First-principles data

## Cr5CuSe8 (F-43m), -1.2% biaxial strain in the (001) plane
r²SCAN results
net magnetization: 1.1 μ_B/atom

## manganese tetraboride (Immm), spins 120° spiral
HSE results
net magnetization: 0.0 μ_B/atom

## MnCuRbTe2 (I-4m2), -2.4% uniaxial strain along [001]
DFT-LDA results
net magnetization: 1.0 μ_B/atom

## In4Fe3Mn (P4/mmm)
DFT-LDA results
remark: doubtful: it relaxed to a cell whose proportions differ from the given one's by over 8%
net magnetization: 0.7 μ_B/atom

## TiMo2Se6 (P-31m), on the lattice of Zr2TiSe6
DFT-LDA results
net magnetization: 0.1 μ_B/atom

## CrN (I4/mmm), -1% uniaxial strain along [100]
r²SCAN results
net magnetization: 0.0 μ_B/atom

## MnRuIr4 (P2/m)
GGA-PBEsol results
net magnetization: 0.3 μ_B/atom

## Pt3Fe3Nb2 (Pmmm)
GGA-PBEsol results
net magnetization: 0.4 μ_B/atom

## Cr2Ti3C2N3 (I4mm), at 4 GPa
GGA-PBEsol results
net magnetization: 0.3 μ_B/atom

## TaMnRhPt (Pmmm), spins parallel
GGA-PBEsol results
net magnetization: 0.5 μ_B/atom

## FeNa2GeS4 (C2), spins parallel
HSE results
net magnetization: 0.5 μ_B/atom

## GaAu3Eu (I4mm)
r²SCAN results
net magnetization: 1.4 μ_B/atom

## MnRuLaSi2 (C2)
r²SCAN results
net magnetization: 0.6 μ_B/atom

## FeLiI4 (P2/m), spins alternating (010) planes
optB88-vdW+SOC results
net magnetization: 0.0 μ_B/atom

## Co6TiSi5 (Cmmm), at 6 GPa
r2SCAN+rVV10 results
net magnetization: 0.5 μ_B/atom

## Co3Pt2Mn (C2/m)
GGA-PBEsol results
net magnetization: 1.4 μ_B/atom

## Ni3Pt2Co2 (C2/m), +0.8% uniaxial strain along [010]
HSE results
remark: doubtful: it relaxed to a cell whose proportions differ from the given one's by over 8%
net magnetization: 1.1 μ_B/atom

## In3AlRh2Cu2Fe4Hf4 (Fmm2), +1% biaxial strain in the (001) plane
HSE12s results
remark: doubtful
net magnetization: 0.3 μ_B/atom

## Ni2Pd4Ti2B (I4/mmm)
r²SCAN results
net magnetization: 0.3 μ_B/atom

## AlFeOsTi (F-43m)
DFT-LDA results
net magnetization: 0.1 μ_B/atom

## HgIrF6 (R-3)
r2SCAN+D3(BJ) results
net magnetization: 0.1 μ_B/atom

## FeMgLiO3 (Imm2)
LMBJ results
net magnetization: 0.0 μ_B/atom

## VFeCoPt (Pmmm)
r²SCAN results
remark: doubtful
net magnetization: 0.5 μ_B/atom

## CoFeRu4Sc6 (P4/mmm), +3% uniaxial strain along [100]
AM05 results
net magnetization: 0.1 μ_B/atom